DFT results

InGaZnO4 in a low-density amorphous state at 4.75 g/cm³, Zn atom (bonded to 4 O; 2.89 Å from the defect) at interstitial H (charge -1; as a hydroxyl; nearest metals Ga at 2.5 Å, Zn at 2.5 Å, Ga at 2.9 Å, Zn at 2.9 Å and Zn at 3.2 Å) by LAK on r2SCAN geometries (remark: such values missed their lab check; a learned potential made the glass; metals trap two of the electrons, and in HSE06 such forms are almost never as stable as charge +1; includes a lasting rearrangement of the glass) → quadrupole coupling C_Q of ⁶⁷Zn 21.5 MHz
non-crystalline In–Ga–Zn oxide with [In]:[Ga]:[Zn] = 1:2:1, Zn atom (neighbours O at 1.92, 1.95 and 1.99 Å; H at 1.73 Å; nearest metal Zn at 2.98 Å; 1.73 Å from the defect) at an O vacancy holding one H (charge -1; as H on metal; the missing O was bonded to 1 In, 2 Ga and 1 Zn; nearest metals Zn at 1.8 Å, In at 2.2 Å, Ga at 2.4 Å, Ga at 3.1 Å and Zn at 3.4 Å) by r²SCAN (remark: such values missed their lab check; a learned potential made the glass; it may ionize in a larger cell; metals trap two of the electrons, and in HSE06 such forms are almost never as stable as charge +1) → quadrupole coupling C_Q of ⁶⁷Zn -18.2 MHz, field-gradient asymmetry η 0.56